HSE06 gives RbCuO2 [No. 63] a calculated min. direct gap of 3.42 eV.
r2SCAN+rVV10 predicts that Ti3C2F2 [P-3m1] has an E_form of -2.0 eV per atom.
r²SCAN predicts that MoCr2Co2Be18 [Fd-3m] (remark: the magnetic order is undecided) has a net magnetic moment μ of 0.2 μ_B/atom.
r²SCAN gives Cr(SeO3)2 [No. 147] a density of 4.02 g cm⁻³, an energy relative to competing phases of 78 meV atom⁻¹ and an atomization energy per atom of 3.98 eV per atom.